Simulation summary

crystal	functional	result
CH3CH(O)CH2NCH2 on Ni-terminated delta-Ni2Si(100) (axes b < a < c)	rev-vdW-DF2	d(N_ads–Ni_surf), shortest 1.93 Å; d(O_ads–Si_surf), shortest 1.72 Å; d(O_ads–Ni_surf), shortest 2.12 Å; length of the longest C-N bond within the adsorbed species 1.47 Å; longest carbon-carbon bond length in the adsorbate 1.54 Å; C-O bond length of the adsorbed species 1.44 Å
CH3CH(CH3)NCH(O)CHNCH(CH3)CH3 on the (111) surface of nickel	rev-vdW-DF2	d(N_ads–Ni_surf), shortest 1.96 Å; d(O_ads–Ni_surf), shortest 1.90 Å; longest carbon-carbon bond length in the adsorbate 1.53 Å; length of the longest C-N bond within the adsorbed species 1.50 Å; C-O bond length of the adsorbed species 1.41 Å